{"formula": "Al6P5As", "sg": "P3m1", "xc": "GGA-PBE", "remark": "doubtful: it includes the strain energy of another functional's geometry", "enthalpy of formation [eV/atom]": -0.61}
{"formula": "MgGaScO4", "sg": "Imma", "xc": "LDA", "remark": "doubtful: it includes the strain energy of another functional's geometry", "enthalpy of formation [eV/atom]": -3.02}
{"formula": "6H-CdI2", "sg": "P3m1", "experimental value": "CdI2 (phase not stated): formation enthalpy -48 kcal/mol (298 K)", "xc": "r2SCAN+D4", "remark": "doubtful: it includes the strain energy of another functional's geometry", "enthalpy of formation [eV/atom]": -0.94}
{"formula": "PbAl2HfO6", "sg": "P4/mmm", "xc": "revPBE", "enthalpy of formation [eV/atom]": -2.24}